## Al₂GaSb₃ [No. 20]
WC results
mean atomic volume: 29.5 A^3/atom